Simulation summary

Cl on O's site in amorphous Ga-Zn oxide (Ga:Zn = 5:1) (at an O site originally bonded to Ga at 1.79 Å, Ga at 1.88 Å, Ga at 1.91 Å) was studied in DFT (r2SCAN) (remark: a learned potential made the glass; not checked against measurements; one site in one model; the ion has left its site, so it's more like an interstitial near a neutral vacancy), where its transition level ε(+1/-1) measured down from the CBM equals 0.45 eV.

Within DFT (r2SCAN), interstitial O in non-crystalline In-Ga oxide of metal ratio In:Ga = 1:5 (site where the defect resides as a peroxide in charge state 0, first O coordinated by Ga (1.87, 2.12 Å), second O by Ga (1.89 Å)) (remark: a learned potential made the glass; not checked against measurements, and a related check on crystals missed; a single hole may be bound too weakly; one site in one model; includes a lasting rearrangement of the glass) is found to have a transition level ε(0/-1) measured down from the CBM of 1.35 eV, a transition level ε(-1/-2) measured down from the CBM of 1.41 eV, a transition level ε(0/-1) measured from the VBM of 0.80 eV and a transition level ε(-1/-2) measured from the VBM of 0.74 eV.

Within DFT (r2SCAN), O_i in low-density a-InGaZnO4 (ρ = 5.24 g/cm³) (at a site where it rests at charge 0 as a peroxide ion, with O bonded to Ga at 1.93 Å, Zn at 2.25 Å, In at 2.48 Å, and O bonded to Zn at 2.11 Å, In at 2.15 Å, Zn at 2.38 Å) (remark: a learned potential made the glass; not checked against measurements, and a related check on crystals missed; a single hole may be bound too weakly; one site in one model; includes a lasting rearrangement of the glass; a lower form of another sort isn't counted) is found to have a transition level ε(-1/-2) measured down from the CBM of 1.24 eV and a transition level ε(-1/-2) measured from the VBM of 0.26 eV.